DFT results

- bare Ru(0001), reaction HfCl4 → HfCl3* + Cl* (dissociative adsorption), 1.01 nm² cell: rev-vdW-DF2//r2SCAN+rVV10 (remark: not checked against measurements) E_ads before reaction (negative = bound) -2.40 eV, ΔE_rxn from the separated reactants to the product -2.41 eV, reaction energy relative to the separated reactants, product at the best site found -2.47 eV
- Mo(CH2CHCH2)4 (g) + 2 CH3CH2OH (g) = Mo (s) + 4 CH3CHCH2 (g) + 2 CH3CHO (g): ωB97M-V with measured sublimation enthalpies (remark: this method missed its lab check) enthalpy change of the reaction at 298 K -1.63 eV